First-principles data

Task: estimate the RPBE on r2SCAN+rVV10 geometries result for a ferroelectric o-phase (Pca21) Hf0.5Zr0.5O2 (111) layer between two grounded Ru (0001) contacts (6 cation planes thick, ordered alloy, hcp Ru strained to fit the film, abrupt single-domain model, polarization counted from cubic fluorite, with 1/2 O added and 1/2 H added for each outermost cation at its top interface, polarized toward the top interface) (remark: not checked against measurements; the film became distorted at an interface).
Answer: electric field in the film perpendicular to the interfaces (positive in the polarisation direction) 4.0 MV/cm

Q: What does TASK on r2SCAN+rVV10 geometries give for a shorted thin-film capacitor of wurtzite-structured Al0.75Sc0.25N(0001) with C-terminated TaC(111) as top and bottom electrodes (t_FE = 8 cation layers, ordered alloy (minority-cation zigzag chains), B1-TaC strained to match the FE, single domain, abrupt electrode/FE interfaces) (remark: not checked against measurements)?
A: The electric field in the film perpendicular to the interfaces (positive in the polarisation direction) is 4.8 MV/cm.

Task: estimate the RPBE on r2SCAN+rVV10 geometries result for a SrIrO3/t-KNbO3 (P4mm)/SrIrO3 (001) junction with SrO-terminated electrodes at zero bias (short circuit) (monodomain ferroelectric of 17 cation planes with NbO2 terminations, cubic-perovskite-type SrIrO3 epitaxially strained to it, atomically sharp interfaces) (remark: not checked against measurements; sensitive to the k-mesh; carriers spilled into the film in r2SCAN+rVV10, so barriers and fields reflect a pinned band edge, not the interface).
Answer: electric field in the film perpendicular to the interfaces (positive in the polarisation direction) -1.5 MV/cm

Task: estimate the TASK on r2SCAN+rVV10 geometries result for a shorted capacitor of tetragonal (P4mm) BaTiO3 (001) between Rh(001) electrodes (17 cation planes thick, ending in BaO, fcc Rh strained to fit the film, abrupt single-domain model) (remark: not checked against measurements).
Answer: electric field in the film perpendicular to the interfaces (positive in the polarisation direction) 1.1 MV/cm